Simulation summary

Compound, Space group, Theory, Density of states within about 0.4 eV of the Fermi level [states/eV per atom]
Cd3HfRh8, "P3m1, trigonal", r²SCAN+rVV10+SOC, 0.703